compound  symmetry  method  volume [Å³ per atom]
Hf2TaSSe5  Cm  r²SCAN+D3(BJ)  23.6
tetragonal IrRhGe4  I41/amd, tetragonal  r2SCAN  17.1